Relaxed structures from a DFT study of a free-standing 1.19 nm thick (110) film of ScAl (Pm-3m); 5 atomic layers

They can include metastable forms, forms that only their symmetry keeps from distorting, and reference structures, such as a clean host or a free molecule. Many lattices were held, and may come from another functional.

A film (5 Al and 5 Sc atoms), relaxed in PBEsol:
10
Lattice="3.3735 0 0 0 4.7708 0 0 0 24.5" pbc="T T F"
Sc 1.687 0 7.403
Al 0 2.385 7.568
Al 0 0 9.798
Sc 1.687 2.385 9.951
Sc 1.687 0 12.25
Al 0 2.385 12.25
Sc 1.687 2.385 14.549
Al 0 0 14.702
Al 0 2.385 16.932
Sc 1.687 0 17.097

A film (5 Al and 5 Sc atoms), relaxed in r2SCAN:
10
Lattice="3.3735 0 0 0 4.7708 0 0 0 24.5" pbc="T T F"
Sc 1.687 0 7.329
Al 0 2.385 7.528
Al 0 0 9.755
Sc 1.687 2.385 9.929
Sc 1.687 0 12.25
Al 0 2.385 12.25
Sc 1.687 2.385 14.571
Al 0 0 14.745
Al 0 2.385 16.972
Sc 1.687 0 17.171
